| Compound | Space group | Case | Functional | Result |
|---|---|---|---|---|
| monoclinic ZnWO₄ | P2/c | substitutional As impurity at the O site (As(O)) (2-fold site), 1 in 16 | DFT (PBEsol) | net spin magnetic moment per cell 1 Bohr magnetons; maximum site-projected spin moment 0.296 Bohr magnetons |
| TaNbIn | I4mm | - | r2SCAN meta-GGA | average DOS within approximately ±0.4 eV of the Fermi level 0.737 states/eV per atom |